First-principles data

| Compound | System | Functional | Remark | Nuclear quadrupole interaction constant C_Q(¹¹⁵In) [MHz] |
|---|---|---|---|---|
| amorphous In2O3 | In atom (bonded to 5 O; 2.33 Å from the defect) at an O vacancy holding one H (charge -1; as H on metal; the missing O was bonded to 3 In; nearest metals In at 1.4 Å, In at 1.9 Å, In at 2.3 Å, In at 3.1 Å and In at 3.8 Å) | HSE06 on r2SCAN geometries | such values missed their lab check, which had only other elements; a learned potential made the glass; metals trap two of the electrons, and in HSE06 such forms are almost never as stable as charge +1 | -242 |